DFT results

Calculations on manganese substituting for tin in rutile SnO2 (space group P42/mnm, tetragonal) (charge +1, spin 2, about C2v symmetry, nucleus: O with 1 Mn at 2.05 Å and 2 Sn at 2.25 Å, 2.05 Å from the atom with the most spin) with hybrid DFT (HSE06) yield a local p-channel spin population (PAW-sphere projection) of 0.681 electrons.

With hybrid DFT (HSE06), we obtain for In on Zr's site in monoclinic ZrO2 (space group P21/c) (charge +1, spin 1, about C1 symmetry, nucleus: O with 2 Zr at 2.08 to 2.13 Å and 1 O at 2.32 Å, 2.98 Å from the atom with the most spin) (remark: a lower, rearranged state exists) a local p-channel spin population (PAW-sphere projection) of 0.541 electrons.